Calculated properties

Y3Pd2Si (Pnma, orthorhombic) by r²SCAN -> formation energy per atom -0.9 eV atom⁻¹
NiSi3P4 (I-42m, tetragonal) by r²SCAN -> formation energy per atom -0.3 eV atom⁻¹